First-principles data

* transition state of the gas-phase reaction Hf(CH3)2Cp2 + SiH3NHSiH3 → Hf(N(SiH3)2)(CH3)2Cp + CpH, singlet path; second reactant: a molecular model of an imide bridge; surface modeled: silicon nitride: ωB97X-D3(BJ) imaginary-mode wavenumber (magnitude) 1266 1/cm, q_Hirshfeld (first reactant fragment) 0.09 e